Calculated properties

crystal  symmetry  case  method  calculated energy gap [eV]
Ir3Rh3Sn2  R-3m  1 + 1 superlattice  DFT (PBEsol)  0.0